Computed values

When β-silver bismuth selenide is calculated with optB86b-vdW, the net magnetization is 0.00 μ_B/atom.
We ran the learned potential PET-MAD (on structures that it relaxed and DFT didn't) on TlYF6 in Amm2 (ion: F, by: vacancy) and found that its fluorine vacancy migration energy Em (machine-learning interatomic potential) is 0.15 eV and its Em(V_F) for 3D percolation (MLIP) is 0.23 eV.
We ran r²SCAN on BaFe2Al9 in P6/mmm and found that its volume per atom is 18.1 Å^3/atom.
We ran GGA-PBE on Na4O(O2) in C2/m and found that its mass per unit volume is 2.36 g/cc, its energy relative to competing phases is 21 meV atom⁻¹ and its cohesive energy per atom is 3.05 eV atom⁻¹.
When rock-salt calcium sulfide is calculated with evGW0 from PBE, the evGW0 direct band gap is 5.44 eV. In the lab, it shows a smallest direct gap of 5.34 eV (NaCl structure, 2 K, at X).
We ran GGA-PBE on Mg2Ag5Ga3 in R-3m and found that its enthalpy of formation is -0.11 eV atom⁻¹.
When VBO4 in C2221 is calculated with r²SCAN, the volume per atom is 13.7 Å^3/atom.
We ran r2SCAN+U on MnSbO3 in Pnma and found that its volume per atom is 12.2 Å^3/atom.
We ran HSE on Cu(OH)F (copper hydroxyfluoride) in P212121 and found that its calculated smallest valence-to-conduction band separation at the same k-point is 4.22 eV.
When CoIr2Se4 in Fd-3m is calculated with r2SCAN+rVV10, the volume per atom is 19.7 Å^3/atom.
We ran r2SCAN+U on NaMnWBr6 in P312 and found that its mass per unit volume is 5.02 g/cc and its energy relative to competing phases is 87 meV atom⁻¹.
We ran a test of r2SCAN's magnetic order (no splitting calculated) on BaVS3 in Cmc21 and found that its HSE06 mean altermagnetic band splitting is 0.000 eV.
When CuNiS4 in P21/c is calculated with GGA-PBE, the largest atomic magnetic moment is 0.64 μ_B, the Js is 0.00 T, the absolute value of the spin polarization at EF is 0.0 % and the energy of the lowest non-ferromagnetic order relative to the ferromagnetic state is -3 meV per magnetic atom.
When Cu2FeI4 in I-42m is calculated with r2SCAN+rVV10, the enthalpy of formation is -0.23 eV atom⁻¹.
When Nb2GaN in P63/mmc is calculated with r²SCAN, the mass per unit volume is 8.10 g/cc, the energy relative to competing phases is 82 meV atom⁻¹, the cohesive energy per atom is 5.93 eV atom⁻¹ and the density of states at the Fermi energy is 0.28 per eV per atom.
We ran HSE on KFeF4 (potassium tetrafluoroferrate(III)) in Cmcm and found that its calculated Eg is 4.95 eV.
When Cs5S2Cl in I4/mcm is calculated with HSE06 under pressure (with r2SCAN+rVV10's cells and pressures), the HSE06 minimum direct gap deformation potential dE_g^dir/d ln V is -4.42 eV.
We ran GGA-PBE on PbO2 in P-62c and found that its calculated Eg is 0.30 eV. In experiments on PbO2 (β, P42/mnm), the optical gap is 1.7 eV.
We ran HSE on Pb2GaCl7 in P31m and found that its calculated Eg is 4.27 eV.
We ran r²SCAN on Gd2Ru3Os in P63/mmc and found that its largest atomic magnetic moment is 7.17 μ_B, its Js is 1.34 T and its absolute value of the spin polarization at EF is 7 %.
We ran GGA-PBE on BaFeNiAs2 in I-4m2 and found that its net magnetization is 0.00 μ_B/atom.
When BaMo3Te3 in P63/m is calculated with r2SCAN+rVV10, the net magnetization is 0.00 μ_B/atom.
We ran HSE on NbI3F2 in P21/m and found that its calculated smallest valence-to-conduction band separation at the same k-point is 1.61 eV.
We ran rev-vdW-DF2 on MoSCl in F-43m and found that its volume per atom is 18.9 Å^3/atom.